Compound & Space group & Theory & Result \\
\hline
ClMg$_{2}$NaSe$_{2}$ & Cmc2$_{1}$ & r²SCAN & atomic volume 27.4 Å^3/atom \\
CsS$_{3}$Ta & P6$_{3}$/mmc & HSE06 & calculated band-gap energy 0.00 eV \\